compound, symmetry, system, method, remark, result
As2CuO6, C2/m, -, HSE06, -, calculated minimum direct band gap 3.69 eV
V6CrGe, Pm-3, -, r²SCAN, -, ΔEf -0.19 eV per atom
CdGaTb, P-62m, -, "Meep, on r2SCAN", -, 248 nm extinction ratio as a wire-grid polarizer 22.9 dB; WGP transmission T (λ = 248 nm) 46 %
ordered CuGaTe1.5S0.5, Fmm2, -, r2SCAN with independent particles and HSE06's gap, -, spread of the absorption onset energy E_onset between polarisations 0.22 eV; ε∞ (IPA) 9.97; theoretical maximum solar cell efficiency for a film 30 nm thick 5.9 %; abs. coeff. (589 nm) 11.76 per μm
ordered Ga0.5Al0.5Sb, R3m, -, r²SCAN, -, mean atomic volume 29.2 Å^3/atom
S4SiY5(110), I4/m, -, r²SCAN, -, work function Φ 2.21 eV
As3Ni2Ti4, Amm2, -, r2SCAN+rVV10, -, bulk modulus 169 GPa
BaNd2S4, Pnma, -, HSE06, 4f levels left out, calculated minimum direct band gap 2.47 eV; bandgap calculated with spin–orbit coupling (SOC) 2.45 eV
tetragonal chalcocite (Cu2S), -, "wavelength: 530, thickness: 500, diameter: 5, bias: 0, gap: HSE06, bands: semilocal, hole mobility: 2.7", AMSET (on r2SCAN's bands), with an input set by hand, electron drift mobility in the photodiode 604.1 cm²/(V s)
Sc2TeSe2, Immm, -, r²SCAN, -, magnetic moment 0.00 Bohr magnetons per atom
Ag2BInS4, I-4, -, Boltzmann equation in r2SCAN, -, "proportion of the phonon thermal conductivity due to interband tunnelling at 300 K in r2SCAN 20.8 %; ratio of largest to smallest principal lattice thermal conductivity at 300 K from the phonon Boltzmann equation at the r²SCAN level 1.47; minimum principal component of κph(300 K) from the BTE at the r²SCAN level 0.48 W/(m·K); average frequency-normalised phonon broadening at 300 K at the r2SCAN level 4.2 %; lattice thermal conductivity (κxx + κyy + κzz)/3 at 300 K (r2SCAN, BTE) 0.63 W/(m·K)"
Hf2OZr2(100), P4/mmm, -, r²SCAN, -, specific surface energy 1.66 J/m2
BiGaO6Te, P312, -, r²SCAN, -, highest principal lattice thermal conductivity (LTC) at 300 K from an r2SCAN phonon BTE calculation 6.02 W/(m·K)
TiS5, Cmcm, -, r2SCAN+D4, -, ρ_calc 2.82 g/cm3; E_compound − E_competing phases 105 meV per atom; electronic density of states at the Fermi level N(EF) 0.00 per eV per atom
Bi2O5Rb2, P4/mmm, -, r2SCAN+rVV10, -, calculated energy band gap 0.00 eV
RhSc3Si3, Pnma, -, "r2SCAN, for the best-conducting or the mean polarisation", above a zero of ε1 at 0.21 eV that is too damped to count, first plasmon energy Ep (best-conducting or mean polarisation) 17.29 eV